{"formula": "hydroxylated (0001) surface of α-quartz SiO2 with 9.7 geminal Si-OH groups per nm²", "case": "etch step (*O)Si(OH)3 + H2O(g) → *OH + Si(OH)4(g) (H2O breaking the last Si-O back bond, with a neighbouring group of the surface as the proton's relay; once the site has reacted with 1 H2O), supercell cross-section 1.44 nm²", "xc": "transition-state theory on r2SCAN+rVV10", "remark": "this method missed its lab check on barriers; a higher saddle may lie on the way", "log10 of the rate of crossing the barrier in s⁻¹ (from the gas at 1 Torr, per free site, 25 °C)": -16.4, "log10 of the rate of crossing the barrier in s⁻¹ (from the gas at 1 Torr, per free site, 250 °C)": -9.0, "log10 of the rate of crossing the barrier in s⁻¹ (from the gas at 1 Torr, per free site, 600 °C)": -5.0, "log10 of the rate constant of crossing the barrier in s⁻¹ (from the adsorbed state, 25 °C)": -16.1, "log10 of the rate constant of crossing the barrier in s⁻¹ (from the adsorbed state, 250 °C)": -4.1, "log10 of the rate constant of crossing the barrier in s⁻¹ (from the adsorbed state, 600 °C)": 2.2}
{"formula": "amorphous InGaZnO4 cooled from the melt at 270 K/ps", "case": "O atom (bonded to 1 In, 2 Ga and 1 Zn at 1.81 to 2.35 Å), defect-free quenched configuration #7", "xc": "HSE06 on r2SCAN geometries", "remark": "such values missed their lab check; a learned potential made the glass", "quadrupole coupling C_Q of ¹⁷O [MHz]": 2.35}